{"formula": "YNb3O6", "sg": "P6322, no. 182", "xc": "r2SCAN", "density [g/cm3]": 6.03, "energy above the lowest-energy combination of other phases [meV/atom]": -26, "cohesive energy per atom [eV/atom]": 7.02}
{"formula": "AgScS2", "sg": "Pnma", "xc": "r2SCAN", "density [g/cm3]": 4.51, "energy above the lowest-energy combination of other phases [meV/atom]": 16, "cohesive energy per atom [eV/atom]": 4.61}
{"formula": "AgSbSiO5", "sg": "Pnna, no. 52", "xc": "r2SCAN", "density [g/cm3]": 5.21, "energy above the lowest-energy combination of other phases [meV/atom]": 30, "cohesive energy per atom [eV/atom]": 4.86}
{"formula": "Sn3(SO4)2(SeO4)4", "sg": "P-1, no. 2", "xc": "r²SCAN+rVV10", "density [g/cm3]": 4.18, "energy above the lowest-energy combination of other phases [meV/atom]": 37, "cohesive energy per atom [eV/atom]": 4.02}
{"formula": "HgZnAs2P2", "sg": "P21/c, no. 14", "xc": "r2SCAN", "density [g/cm3]": 5.69, "energy above the lowest-energy combination of other phases [meV/atom]": 27, "cohesive energy per atom [eV/atom]": 2.55}
{"formula": "InAl2Sb3", "sg": "P3m1, no. 156", "xc": "r²SCAN+rVV10", "density [g/cm3]": 4.78, "energy above the lowest-energy combination of other phases [meV/atom]": 14, "cohesive energy per atom [eV/atom]": 3.30}
{"formula": "SrNdAlGeO6", "sg": "C2/c, no. 15", "xc": "r2SCAN", "density [g/cm3]": 6.56, "energy above the lowest-energy combination of other phases [meV/atom]": 23}
{"formula": "Cs3Sc2H9", "sg": "R-3c", "xc": "r2SCAN", "density [g/cm3]": 3.04, "energy above the lowest-energy combination of other phases [meV/atom]": 71, "cohesive energy per atom [eV/atom]": 2.61}
{"formula": "LiCu2Si", "sg": "Fm-3m, no. 225", "xc": "r2SCAN", "density [g/cm3]": 5.81, "cohesive energy per atom [eV/atom]": 3.72, "density of states at the Fermi level [per eV per atom]": 0.216}
{"formula": "Sr5Ag2Bi5", "sg": "C2/m, no. 12", "xc": "r²SCAN+rVV10", "density [g/cm3]": 7.16, "energy above the lowest-energy combination of other phases [meV/atom]": 34, "cohesive energy per atom [eV/atom]": 3.23, "density of states at the Fermi level [per eV per atom]": 0.34}
{"formula": "Tl2SbF7", "sg": "P-1", "xc": "r2SCAN", "density [g/cm3]": 6.06, "energy above the lowest-energy combination of other phases [meV/atom]": -2, "cohesive energy per atom [eV/atom]": 3.64}
{"formula": "Na7HgIn9Se18", "sg": "P312", "xc": "r²SCAN+rVV10", "density [g/cm3]": 5.56, "energy above the lowest-energy combination of other phases [meV/atom]": 15, "cohesive energy per atom [eV/atom]": 3.23}